Simulation summary

| Crystal | Symmetry | System | Theory | ΔE vs. the undeformed cell [meV atom⁻¹] | Average in-plane stress (σxx + σyy)/2 (tensile > 0) [GPa] |
|---|---|---|---|---|---|
| CrSi2 | P6422 | -2.25% biaxial strain in the (0001) plane | PBE | 17.44 | -10.58 |
| NbWAl10 | P312 | (0001)-plane biaxial strain: +1.5% | PBEsol | 5.414 | 3.457 |